Computed values

## Er in P63/mmc
DFT-PBE results
remark: 4f moments left out
spin moment of Er: 0.00 μB
experiment: ordered moment = 9 μB (hcp, for Er, neutron diffraction)